Computed values

* bixbyite In2O3 (Ia-3), Zn on In's site next to a vacancy of In, on the In site with 6 O neighbours at a mean 2.18 Å and the In site with 6 O neighbours at a mean 2.19 Å, net spin 3 μB at charge +1 and 2 μB at charge 0: DD-r2SCAN (remark: the same atoms are lower as another defect; the spin is unsure; the carrier changes its orbital on the way; such barriers missed their lab check, and real ones can be far lower) Marcus capture barrier (electron capture at charge +1) 0.28 eV
* diamond cubic Si (Fd-3m), B$_{\mathrm{Si}}$–Pt$_{\mathrm{Si}}$ center, spin state with total moment 1 μB for defect charge 0 and 0 μB for defect charge -1: r2SCAN (remark: such barriers missed their lab check, and real ones can be far lower) Marcus capture barrier (electron capture at charge 0) 0.07 eV, Marcus capture barrier (hole capture at charge -1) 0.71 eV
* 4H-SiC, Mg$_{\mathrm{Si}}$–Si$_{\mathrm{C}}$ center, carbon and silicon sites both quasi-cubic, net magnetic moments of 2 and 1 μB for charge states +2 and +1 respectively, charge state +1 in a metastable configuration: DD-r2SCAN (remark: one charge is never the lowest (negative U); it has rearranged away from the named sites; such barriers missed their lab check, and real ones can be far lower) Marcus capture barrier (electron capture at charge +2) 0.59 eV, classical capture barrier from the configuration-coordinate curves (hole capture at charge +1) 2.23 eV, Marcus capture barrier (hole capture at charge +1) 2.25 eV
* β-Ga$_2$O$_3$ (C2/m), Sn$_{\mathrm{Ga}}$–V$_{\mathrm{O}}$ center, Ga site of CN 6 (mean Ga–O 2.00 Å) plus O site of CN 4 (mean O–Ga 2.01 Å), net spin 1 μB at charge +2, 0 μB at charge +1, metastable at charges +2 and +1: r2SCAN (remark: one charge is never the lowest (negative U); the pair isn't bound at some charges; such barriers missed their lab check, and real ones can be far lower) Marcus capture barrier (electron capture at charge +2) 0.02 eV